Calculated properties

compound & symmetry & system & method & result \\
\hline
La$_{6}$SbBi$_{5}$ & No. 12 & - & DFT-r2SCAN & lattice constant a 8.139 Å; lattice constant b 14.10 Å; lattice constant c 8.138 Å; density 7.546 g/cm³; mean distance to the nearest neighbour 3.308 Å; β of the conventional cell 109.5 ° \\
stannite Cu2HgGeS4 & I-42m & Re substituting for Ge, 1 in 4 & DFT-r2SCAN & lattice constant a 5.538 Å; lattice constant c 10.39 Å; mean distance from the doped site to its 4 nearest neighbours 2.237 Å; change in volume per atom 0.169 % \\